compound	symmetry	theory	remark	formation energy per atom [eV/atom]
Fe8Co2GaSn	I4/mmm, no. 139	r2SCAN+rVV10	doubtful: it includes the strain energy of another functional's geometry	0.01